DFT results

gaseous TiClI, name: chloroiodotitanium by ωB97M-V//ωB97X-D3(BJ) (remark: a ground state's spin is unsure) → change in anion energy upon geometry optimization from the neutral structure -0.20 eV
gas-phase reaction HfCl4 + HOSiH2OSiH2OH → Hf(OSiH2OSiH2OH)Cl3 + HCl, second reactant: a molecular model of a pair of neighbouring silanols; surface modeled: silica by PBE0-D3(BJ)//ωB97X-D3(BJ) (remark: not checked against measurements; the saddle lies below the separated products; a proton relay through the neighboring OH wasn't searched, and can be far lower; another of the model's groups binds in the highest saddle, which may lie too low) → ΔH‡(298 K) relative to separated reactants on the singlet surface -61.9 kJ mol⁻¹
amorphous SiO2 with 4.1 F atoms/nm², surface Si atom (bonded to F and 2 O, and to C of the adsorbate; 1.5 Å below the adsorbate-free surface's top heavy atom) beside reacted AlMe3 (split into C2H6Al (on F and O) and CH3 (on Si)), at a coverage of 0.69/nm² by HSE06 ΔSCF on r2SCAN+rVV10 geometries (remark: its lab check passed, but had no case like this; one small patch, and a learned potential made the glass; the surface is metastable, as it has a lower form; other products may be lower) → EB(Si 2p3/2) (adsorbate-free surface E_vac = 0, calibrated to one experimental line) 108.93 eV, Si 2p3/2 binding energy shift relative to the substrate peak -0.64 eV
Ir [Fm-3m], C-H interstitial pair, supercell with 108 lattice sites by DFT (r2SCAN) (remark: not checked against measurements) → binding energy Eb in the most energetically favorable arrangement identified (positive values indicate attraction) -0.019 eV
SiO2 on the polar faces of 4H-SiC, interstitial H (charge +1; at the interface at the C face (000-1) of 4H-SiC; nearest its centre are H at 0.0 Å, C at 1.1 Å and Si at 1.8 Å) in a stack by PBEsol on HSE06 geometries (remark: atoms' shifts narrowly missed their lab check; one small model of the interface) → defect-induced O 1s BE shift in the initial-state approximation (one atom, 3.3 Å from the defect center) 0.54 eV, defect-induced C 1s BE shift in the initial-state approximation (one atom, 3.3 Å from the defect center) 0.69 eV, defect-induced Si 2p BE shift in the initial-state approximation (one atom, 3.3 Å from the defect center) 0.55 eV
cation-codoped polar orthorhombic HfO2 containing La (6.25% of cation sites) and Nb (6.25% of cation sites), (001)-oriented film, ε = -2% (biaxial), one Hf28La2Nb2O64 special quasirandom structure, monodomain, x1 along the long cell axis, x3 along P referenced to fluorite by DFT (r2SCAN) (remark: not checked against measurements) → elastic tensor component C44 93 GPa, elastic tensor component C55 95 GPa, elastic tensor component C66 142 GPa
reaction cyclo[CH2CH2CH2CHCH2CH2CHCH]* → cod* + H* on Si-terminated IrSi(011) (axes b < a < c), cod: 1,5-cyclooctadiene by r2SCAN+rVV10//rev-vdW-DF2 (remark: the same calculation in rev-vdW-DF2 missed its lab check) → Ea from the adsorbed reactant 1.00 eV
Co_5 on NH-terminated TiN(111), NH filling every site of the next N layer by r2SCAN+rVV10 (remark: an idealized termination; this method missed its lab check; reactions weren't searched for, so a lower one may exist) → relative energy of the surface-bond-cleaving geometry versus the lowest-lying intact geometry -1.38 eV
a-SiBCN containing 8 at.% H (Si28B24N54C8H10 cell), reaction B-N + H2 → B-H + H-N of one molecule with one B-N bond, at one 1.4 Å bond picked as typical, with the attacked B bonded to 2 N and 1 C, and the leaving N to 1 H, 1 B and 1 Si at angles of 120° and 123° to the bond by rev-vdW-DF2 on r2SCAN+rVV10 geometries (remark: the same calculation in r2SCAN+rVV10 missed its lab check on reaction energies; the glass is a bond-switching model; this glass's gap and easiest reactions may be those of defects; the attacked bond doesn't fully break) → ΔrE relative to the infinitely separated molecule and glass, negative if exoergic 0.63 eV
wurtzite AlN [P63mc], interstitial N, charge -2, spin 1/2, about Cs symmetry, nucleus: N with 4 Al at 1.75 to 1.97 Å, with the most spin by hybrid DFT (HSE06) (remark: this charge is never the stable one) → net p-electron spin within the atom's projector augmented-wave sphere 0.318 electrons
hydroxylated α-Al2O3(0001), with 15.3 bridging OH per nm², O atom (in C2H6AlO; bonded to H and Al; accepting an H bond from O) of the adsorbed product of the step O-AlEt2* + H2O → O-AlEt(OH)* + C2H6 (earlier: AlEt3 monomer binds at O-H and loses Et as C2H6), coverage 0.73 per nm² by PBEsol ΔSCF on r2SCAN+rVV10 geometries (remark: not checked against measurements; the product may have lower forms) → O 1s chemical shift referenced to the oxygen atom bonded to 2 H in the free H2O molecule -3.98 eV
the reaction C6H6* → cyclo[CCHCHCHCHCH]* + H* on Ru(10-15) by rev-vdW-DF2 (remark: not checked against measurements) → ΔEr (each adsorbed species calculated separately) -0.25 eV
F on O's site in amorphous Ga2O3, at an O site originally bonded to Ga at 1.81 Å, Ga at 1.89 Å, Ga at 1.90 Å, Fermi level at the conduction band minimum, against ½F2 and ½O2 by hybrid DFT (HSE06) (remark: a learned potential made the glass; not checked against measurements; one site in one model; the ion has left its site, so it's more like an interstitial near a neutral vacancy) → ΔEf (charge -1) -0.03 eV
electron-attachment-induced cleavage of vapor-phase VOBr into neutral VO and the atomic bromine anion by B2GP-PLYP-D3(BJ)//ωB97X-D3(BJ) (remark: not checked against measurements) → thermochemical threshold Eth(0 K) 0.61 eV
product-side complex along the gas-phase abstraction path from WCl5 + CH3 to WCl4 + CH3Cl, spin triplet by PW6B95-D3(BJ)//ωB97X-D3(BJ) (remark: not checked against measurements; strong spin-orbit coupling is left out) → relative enthalpy at 298 K (vs. separated reactants) -133.0 kJ mol⁻¹
otherwise H-terminated Si(110), band of the symmetric Si-H stretch of SiH3 bonded to Si (one mode per cell) at the reacting site before the step Si2H5* → SiH* + SiH4(g) (at two bonded surface atoms (Si-Si2H5 and Si-H)), cell covering 1.3 square nanometres by DFT-PBEsol → avg. bond length (stretching bonds) 1.500 Å